First-principles data

- orthorhombic BaYAuTe<sub>3</sub> (space group Cmcm): r2SCAN+rVV10 slope of E<sub>g</sub> versus pressure -38.9 meV/GPa, computed band-gap deformation potential dE_g/d ln V 1.65 eV, computed direct-gap volume deformation potential a<sub>V</sub> 1.18 eV, hydrostatic bulk modulus 42.5 GPa